- single O₂ molecule on freestanding graphene with a pore formed by removing one six-carbon ring and substituting O for the 6 edge atoms: rev-vdW-DF2 on r2SCAN+rVV10 geometries (remark: r2SCAN+rVV10 missed its lab check on the few such cases measured) adsorption energy (in its physisorption well on the way out, negative if bound) -0.115 eV, adsorption energy (in its physisorption well on the way in, negative if bound) -0.131 eV, potential energy at the intrapore minimum (free-gas limit taken as zero) -0.114 eV
- AlMe2Cl adsorbed on bare TiN(111), ending in Ti, 1.08 intact molecules per nm²: r2SCAN+rVV10 (remark: this method missed its lab check; the slab's magnetism is unchecked; the slab's magnetism is probably much exaggerated; at best metastable, as a reacted form is lower in r2SCAN+rVV10) energy of adsorption from one-half of an isolated [(CH3)2AlCl]2 molecule -2.17 eV
- bare GaN (112̄0) surface, reaction GaH(g) → GaH* (adsorption of a growth species), 1.14 nm² supercell: r2SCAN+rVV10 (remark: not checked against measurements) adsorption energy (negative if bound) -2.81 eV
- bare AlAs(110), reaction GaCH3(g) → GaCH3* (adsorption of a growth species), 1.36 nm² surface cell: r2SCAN+rVV10 (remark: not checked against measurements) energy of the adsorbed system relative to the separated surface and adsorbate -1.95 eV
- H-terminated AlN(0001)-(2×2) with N adatoms, reaction GaCH3(g) → GaCH3* (adsorption of a growth species), 1.00 nm² surface cell: RPBE//r2SCAN+rVV10 (remark: not checked against measurements; includes a rearrangement of the surface; other bonds change too) energy of the adsorbed system relative to the separated surface and adsorbate -1.16 eV
- clean Ge(001)-2×1, reaction GaCl(g) → GaCl* (adsorption of a growth species), 2.56 nm² cell: r2SCAN+rVV10 (remark: not checked against measurements) energy of the adsorbed system relative to the separated surface and adsorbate -1.49 eV
- Si(ads) on the (Al,Ir)-terminated (110) face of IrAl, Si coverage 2.0 atoms/nm², lowest-energy site: RPBE on rescaled rev-vdW-DF2 geometries (remark: the same calculation in rev-vdW-DF2 missed its lab check on pure metals) adsorption energy (Si taken from solid Si, negative if exothermic) -0.41 eV
- AlMe2Cl adsorbed on Si(111), with one OH on each top Si atom, 0.87 intact molecules per nm²: ωB97M-V//r2SCAN+rVV10 (remark: not checked against measurements; an idealized termination) energy of adsorption from one-half of an isolated [(CH3)2AlCl]2 molecule -0.82 eV